Within MACE-MPA-0 (machine-learned potential), La₂ScAl₃O₉ (space group P-3m1) is found to have a lowest optical phonon at the zone centre (negative if imaginary) of -267.3 cm⁻¹. Within WC, hcp cobalt metal is found to have a net moment of 1.58 μB/atom. When it is measured, the saturation moment per atom is 1.7 μB (bulk). Ti₃Ta₅C₄ (space group P3m1) was studied in PET-OMat-S (machine-learned potential), where its elastic constant C44 equals 15.07 GPa, its Poisson's ratio (Hill average) equals 0.442, its longitudinal speed of sound in a polycrystal equals 4.551 km/s, its transverse speed of sound in a polycrystal equals 1.470 km/s and its elastic Debye temperature equals 209.1 K. CuPt-ordered InP₀.₅As₀.₅ (ε_[0001] = +1%, uniaxial) was studied in LDA, where its computed band gap equals 0.00 eV. KBiZr₂O₆ (space group I-42m) was studied in HSEsol, where its computed band gap equals 3.43 eV. Within PET-OMat-S (machine-learned potential), IrCoNi2Si8 (space group P4mm) is found to have an energy of formation of -0.42 eV/atom. A two-dimensional structure of tantalum disulphide (TaS₂) (+1% in-plane biaxial strain) was studied in PBE, where its work function equals 5.03 eV. Within mBJ, K₂Ag₂SeTe (space group P4mm) ((001) biaxial strain, ε = +2%) is found to have a computed band gap of 2.00 eV. Within PBEsol, Pb₂ZrNbO₆ (space group P4/mmm) (input structure in space group P4/mmm) is found to have a volume of 13.7 Å³/atom. Within HSE06, TiSiC₂ (space group P3m1) (+1.5% (0001) biaxial strain, out-of-plane dimension fixed) is found to have a computed smallest direct gap of 1.791 eV. Within PBEsol, Hf2GeTiO8 (space group C222) is found to have a volume of 12.4 Å³/atom. Within SevenNet-0+D3(BJ) (machine-learned potential), BaSr₂MgSi₂O₈ (space group P-3m1) is found to have a volume of 13.2 Å³/atom. Within PBEsol, YInN₂ (space group R-3m) is found to have an energy of formation of -0.89 eV/atom. Within PBEsol, CrPd₃Co₂O₆ (space group C2/m) ((001) biaxial strain, ε = -1.5%) is found to have a lattice constant a of 4.837 Å, a lattice constant b of 8.379 Å, a lattice constant c of 6.204 Å, a density of 8.004 g/cm³, a mean distance to the nearest neighbour of 1.915 Å and a shortest distance from Cr to its first shell of neighbours of 1.926 Å. L12 ZrIr3 (space group Pm-3m) was studied in LDA (remark: without LO-TO splitting), where its top optical phonon equals 221 cm-1. Rb₂O₆BrCl (space group Cm) (with the lattice vectors of Cs₂O₆BrCl) was studied in PBEsol, where its computed smallest direct gap equals 4.157 eV.